We ran GGA-PBEsol on BaCaMn2Bi4 in P4mm, tetragonal (+2% biaxial strain in (100), no Poisson relaxation) (remark: not the ground state) and found that its DOS spin polarization near EF is -19.55 %, its largest local spin magnetic moment μ_spin is 3.724 Bohr magnetons, its strain energy is 5.518 meV/atom and its mean in-plane normal stress in the tension-positive convention is 1.595 GPa.
We ran PBE+D3(BJ) on WV2ReS8 in P-6m2, hexagonal (in the unit cell of WMo2ReS8) and found that its DOS spin polarization near EF is -5.70 %.